r²SCAN+rVV10 predicts that Ir(111)-supported Ni4 cluster (most stable three-dimensional or standing geometry) has a minimum Ni-Ni interatomic distance in the cluster of 2.28 angstrom, a closest contact with a surface Ir atom of 2.50 angstrom, a Q_Bader of the cluster of 0.74 e, a total Hirshfeld spin moment of the cluster of 4.1 μ_B and an E_adh, frozen free-cluster reference (positive = bound) of 9.11 eV.
r²SCAN+rVV10 predicts that a cluster of 3 Ni atoms on W(110) precovered with 0.5 ML of O at threefold sites in a (2×1) pattern (energetically preferred flat adsorption geometry) has a minimum Ni-Ni interatomic distance in the cluster of 2.55 angstrom, a closest contact with a surface W atom of 2.33 angstrom, a Q_Bader of the cluster of -0.57 e, a total Hirshfeld spin moment of the cluster of 0.0 μ_B and an E_adh, frozen free-cluster reference (positive = bound) of 8.79 eV.